Simulation summary

We ran vdW-DF3-opt2 on rhombohedral Be$_{2}$Se$_{3}$Te$_{2}$Zn$_{3}$ (R3m, rhombohedral) (remark: doubtful: it includes the strain energy of another functional's geometry) and found that its ΔH$_{f}$ is -0.54 eV per atom.
When rhombohedral BeMg$_{3}$S$_{2}$Se$_{2}$ (R3m, rhombohedral) is calculated with DFT-LDA, the bulk modulus B is 60 GPa.